Simulation summary

compound & case & method & remark & ⁴³Ca nuclear quadrupole coupling constant [MHz] & asymmetry parameter of the electric-field-gradient (EFG) tensor \\
\hline
AlN & $\mathrm{Ca_{Al}}$-$\mathrm{Ga_{Al}}$ pair, charge +1, spin 1, about C1 symmetry, nucleus: Ca with 5 N at 2.16 to 2.86 Å, part of the defect, 2.22 Å from the atom with the most spin & DFT-HSE06 & the sign means little, as η is near 1 & -3.86 & 0.94 \\